We ran r2SCAN+rVV10 on MoOCl4 adsorbed on Ru(0001) surface covered by disordered RuO₂ with 3.8 OH/nm² (Ru native-oxide model) (surface cell area 1.57 nm²) (remark: includes a rearrangement of the surface; its electronic state is in doubt; one patch of a glass that a learned potential made) and found that its nearest-neighbour distance from the molecule's Mo to surface O is 2.07 Å, its nearest-neighbour distance from the molecule's Cl to surface Ru is 2.31 Å, its nearest-neighbour distance from the molecule's O to surface Ru is 2.05 Å, its largest relative Mo–Cl bond length change (elongation) in the adsorbed molecule is 10 % and its net charge of the adsorbed molecule by Bader charge analysis is -0.60 e.
We ran r2SCAN+rVV10 on MoOF4 adsorbed on β-Si3N4(0001) with 6.0 OH and 6.0 NH per nm² (1.50 nm² cell) (remark: includes a surface proton's move; the slab has a lower form) and found that its nearest-neighbour distance from the molecule's Mo to surface O is 1.94 Å, its nearest-neighbour distance from the molecule's F to surface H is 1.71 Å, its largest relative Mo–F bond length change (elongation) in the adsorbed molecule is 11 % and its net charge of the adsorbed molecule by Bader charge analysis is -0.33 e.
We ran r2SCAN+rVV10 on MoO2Cl2 adsorbed on a full inhibitor layer of (dimethylamino)trimethylsilane (bound by SiMe3(NMe2) + H* → SiC3H9* + C2H7N; 2.7 per nm²), less one molecule per cell, on amorphous MoO₃ with an OH density of 4.1 nm⁻², as a model of native Mo oxide (surface cell area 1.46 nm²) (remark: one patch of a glass that a learned potential made) and found that its nearest-neighbour distance from the molecule's Mo to surface O is 2.47 Å, its height of the precursor Mo atom above the topmost heavy atom of the undisturbed layer is -2.4 Å and its net charge of the adsorbed molecule by Bader charge analysis is -0.02 e.
We ran r2SCAN+rVV10 on MoOF4 adsorbed on amorphous SiO2 with 4.1 OH per nm² (1.45 nm² cell) (remark: one patch of a glass that a learned potential made; the slab has a lower form) and found that its nearest-neighbour distance from the molecule's Mo to surface O is 2.35 Å, its nearest-neighbour distance from the molecule's F to surface H is 1.87 Å, its largest relative Mo–F bond length change (elongation) in the adsorbed molecule is 3 % and its net charge of the adsorbed molecule by Bader charge analysis is -0.07 e.